HSE06 run on RuTlF6 in R-3m finished: unit-cell parameter a = 7.869 Å, lattice parameter c = 7.894 Å, theoretical density = 4.936 g/cm^3, mean nearest-neighbour (NN) spacing = 2.005 Å, minimum interatomic distance = 1.855 Å
r2SCAN run on RuIrCo in I4mm, Pd dopant on a Ru site (PdRu), site fraction 1/9 finished: unit-cell parameter a = 2.679 Å, lattice parameter c = 10.87 Å, average distance from the impurity site to the 12 nearest atoms = 2.682 Å, change in cell volume per atom = 0.616 %
PBEsol run on Ag3AuIn8 in P422 (remark: doubtful: the k-mesh, or the interpolation on it, may be too coarse) finished: unit-cell parameter a = 6.767 Å, lattice parameter c = 5.693 Å
r2SCAN run on SrPd4Si4 in I4/m finished: unit-cell parameter a = 8.347 Å, lattice parameter c = 4.599 Å, theoretical density = 6.485 g/cm^3, mean nearest-neighbour (NN) spacing = 2.515 Å, minimum interatomic distance = 2.429 Å
HSE06 run on BaZrAs2O8 in C2/m, Ge dopant on an As site (GeAs), site fraction 1/8 finished: unit-cell parameter a = 8.883 Å, cell parameter along the b axis = 5.601 Å, lattice parameter c = 7.921 Å, average distance from the impurity site to the 4 nearest atoms = 1.749 Å, change in cell volume per atom = 0.773 %
r2SCAN run on Ba3NiO4 in R-3c, Ta dopant on a Ni site (TaNi), site fraction 1/4 finished: unit-cell parameter a = 7.892 Å, lattice parameter c = 16.82 Å, average distance from the impurity site to the 3 nearest atoms = 1.841 Å, change in cell volume per atom = 2.547 %
r2SCAN run on Rh3In in I4/mmm finished: unit-cell parameter a = 3.955 Å, lattice parameter c = 7.703 Å, theoretical density = 11.67 g/cm^3, mean nearest-neighbour (NN) spacing = 2.760 Å, minimum interatomic distance = 2.760 Å
r2SCAN run on In3Ga3N4As2 in Cm finished: unit-cell parameter a = 13.49 Å, cell parameter along the b axis = 3.561 Å, lattice parameter c = 8.742 Å
r2SCAN run on Sc4SnSbTe2 in P2/m finished: unit-cell parameter a = 7.214 Å, cell parameter along the b axis = 4.161 Å, lattice parameter c = 7.244 Å, cell angle beta (conventional cell) = 109.3 °
r2SCAN run on TiPtO4 in I41md, F dopant on an O site (FO) (next to 2 Pt and 1 Ti), site fraction 1/24 finished: unit-cell parameter a = 6.524 Å, lattice parameter c = 6.101 Å, average distance from the impurity site to the 3 nearest atoms = 2.125 Å, change in cell volume per atom = 1.087 %
r2SCAN run on Nb9NiPt17 in Imm2 finished: unit-cell parameter a = 8.400 Å, cell parameter along the b axis = 11.88 Å, lattice parameter c = 8.488 Å
r2SCAN+D3(BJ) run on ZrNbSe2Te2 in P2/m, Bi dopant on a Te site (BiTe), site fraction 1/8 finished: unit-cell parameter a = 6.439 Å, cell parameter along the b axis = 3.682 Å, lattice parameter c = 6.611 Å, average distance from the impurity site to the 3 nearest atoms = 2.971 Å, change in cell volume per atom = -0.382 %